r²SCAN gives an O atom (bonded to 1 In, 1 Ga and 2 Zn; 3.07 Å from the defect) at an O vacancy (charge +2; the missing O was bonded to 3 In; nearest metals In at 2.1 Å, In at 2.2 Å, In at 2.2 Å, Zn at 3.0 Å and In at 3.2 Å) in amorphous InGaZnO$_{4}$ (remark: not checked against measurements; a learned potential made the glass; without the cell's charged background, about 0.2 eV higher per unit of positive charge; with the core hole its sign may differ) an O 1s XPS binding energy shift (initial-state approximation) referenced to the mean of all O sites in the defect-free film of 0.30 eV and an initial-state chemical shift of the O 1s XPS binding energy from the same atom's defect-free value of -0.09 eV.